First-principles data

crystal; space group; theory; density of states within about 0.2 eV of the Fermi level [states/eV per atom]
Ag5Sn4; I4/mmm; SCAN+rVV10; 0.324